Task: estimate the HISS result for a (110)-oriented surface of tetragonal ordered Zr0.8Ti0.2C in I4/mmm (9.2-Å-thick slab).
Answer: density of electronic states g(E) within roughly 0.2 eV on either side of the Fermi level 0.077 states/eV per atom

Task: estimate the r²SCAN result for a (100)-oriented surface of orthorhombic VNbO4 in Cmm2 (9.9-Å-thick slab).
Answer: density of electronic states g(E) within roughly 0.2 eV on either side of the Fermi level 0.269 states/eV per atom, spin polarisation near the Fermi level 49.76 % and highest spin moment of any atom 2.002 μ_B

Task: estimate the r2SCAN+rVV10 result for cubic TiMo2Al in F-43m.
Answer: density of electronic states g(E) within roughly 0.2 eV on either side of the Fermi level 1.020 states/eV per atom and mean Fermi speed 2.570 10⁵ m/s

Q: What does BLYP give for the (100) surface of La4Cu2O in I4/mmm (9.8 Å film)?
A: The density of electronic states g(E) within roughly 0.2 eV on either side of the Fermi level is 1.045 states/eV per atom.